Computed values

We ran r2SCAN on PbPO3F (P31) and found that its net moment is 0.00 μB per atom.
We ran r2SCAN+rVV10 on K2BC3N3 (Fdd2) and found that its net moment is 0.00 μB per atom.
We ran r2SCAN on RbSbCl2F2 (P21/m) and found that its net moment is 0.00 μB per atom.
We ran r2SCAN on RhCa2RbH8 (P-3m1) and found that its net moment is 0.00 μB per atom.
When Ba3NaN (Pm-3m) is calculated with r2SCAN, the net moment is 0.00 μB per atom.
When Ho3O4Cl (C2/m) is calculated with r2SCAN+D4 (remark: 4f moments left out), the net moment is 0.00 μB per atom.
We ran r2SCAN on Li2Mg4S5 (P-3m1) and found that its net moment is 0.00 μB per atom.
We ran r2SCAN on Cu4CsP2 (R-3m) and found that its net moment is 0.00 μB per atom.